| compound | space group | system | functional | remark | minimum stable charge q_min [e] |
|---|---|---|---|---|---|
| Al7ScN8 | Cm, #8 | tantalum interstitial, atomically ordered alloy | r²SCAN with HSE06 band edges | a lower state may be missing; a charge may not be stable; a further charge may be stable | -2 |
| monoclinic arsenic triselenide | P21/c, #14 | gold interstitial | HSE06 | a lower state may be missing; a further charge may be stable; this method missed its lab check | -1 |
| magnesium aluminate spinel | - | aluminum-site rhenium | HSE06 | a charge may not be stable | -2 |
| AlInP2 | P-4m2, #115 | boron interstitial | DD-RSH-CAM | a charge may not be stable; a lower state may be missing; a further charge may be stable; this method missed its lab check | -2 |
| Zn3MgSe4 | P-43m, #215 | iron interstitial, atomically ordered alloy | r²SCAN with HSE06 band edges | a lower state may be missing; a further charge may be stable | 0.00 |
| tungsten trioxide | P21/c, #14 | tungsten-site palladium | DD-RSH-CAM | - | -3 |
| AlGa7As8 | F-43m, #216 | chromium interstitial, atomically ordered alloy | DD-RSH-CAM | a lower state may be missing; a further charge may be stable; this method missed its lab check | 0.00 |
| rhombohedral yttrium oxyfluoride | R-3m, #166 | oxygen-site arsenic | HSE06 | not checked against measurements | -1 |
| zirconium silicate | I41/amd, #141 | zirconium-site niobium | HSE06 | the carriers may be the host's own; a charge may not be stable; this method missed its lab check | -1 |
| ferroelectric lithium niobate | R3c, #161 | niobium-site vanadium | r²SCAN with HSE06 band edges | a further charge may be stable; this method missed its lab check | -3 |
| α-quartz germanium dioxide | - | germanium-site palladium | DD-RSH-CAM | a further charge may be stable | -4 |
| YAG (YAG) | Ia-3d, #230 | aluminum-site iron, Wyckoff position 24d, coordinated by 4 O at an average distance of 1.77 Å | r²SCAN with HSE06 band edges | a charge may not be stable; the carriers may be the host's own; this method missed its lab check | -2 |
| Zn4SeS3 | P-43m | Ce on Zn's site, an ordered alloy | r²SCAN with HSE06 band edges | not checked against measurements | 0.00 |
| PZT 50/50 | R3m, #160 | titanium-site iron | HSE06 | the carriers may be the host's own; a charge may not be stable; a further charge may be stable; this method missed its lab check | -4 |
| CuAu-ordered GaAlAs2 | P-4m2 | Ni on Al's site, an ordered alloy | r²SCAN with HSE06 band edges | a charge may not be stable; this method missed its lab check | -2 |
| cadmium telluride | - | phosphorus interstitial | r²SCAN+rVV10 with HSE06 band edges | a lower state may be missing | -1 |
| ferroelectric lithium tantalate | R3c, #161 | lithium-site platinum | r²SCAN with HSE06 band edges | a further charge may be stable | -1 |
| Al3YN4 | Cm, #8 | yttrium-site gold, atomically ordered alloy | r²SCAN with HSE06 band edges | - | -2 |
| CdMg3Te4 | P-43m, #215 | silicon interstitial, atomically ordered alloy | r²SCAN+rVV10 with HSE06 band edges | a lower state may be missing; a charge may not be stable; a further charge may be stable | -2 |
| alpha-beryllium oxide | - | chromium interstitial | r²SCAN with HSE06 band edges | a lower state may be missing; a further charge may be stable | -4 |
| m-hafnium oxide | - | silicon interstitial | DD-RSH-CAM | a lower state may be missing; this method missed its lab check | -2 |
| lead zirconate | Pbam, #55 | lead-site silicon, site 4g, CN = 4 (O), d_avg = 2.50 Å | r²SCAN with HSE06 band edges | a charge may not be stable; a lower state may be missing; the carriers may be the host's own | -2 |
| rhombohedral barium titanate | - | barium-site magnesium | r²SCAN with HSE06 band edges | a further charge may be stable | 0.00 |
| HZO | P-1, #2 | aluminum interstitial, atomically ordered alloy | r²SCAN with HSE06 band edges | a lower state may be missing; a further charge may be stable | -1 |